Calculated properties

## orthorhombic YZnIn in #74
PET-OMat-S (machine-learned potential) results
ΔEf: -0.38 eV/atom